Simulation summary

| Formula | Case | Functional | Shortest centre–ligand Ta–Cl bond length [Å] | Maximum centre–ligand Ta–Cl bond distance [Å] | Ta-N bond distance, center to ligand [Å] | IAO atomic charge at the Ta centre [e] | QTAIM charge on the central Ta [e] |
|---|---|---|---|---|---|---|---|
| gaseous TaCl4(NC4H8) | NC4H8: pyrrolidino | PBE0-D3(BJ) | 2.303 | 2.336 | 1.900 | 1.36 | 2.61 |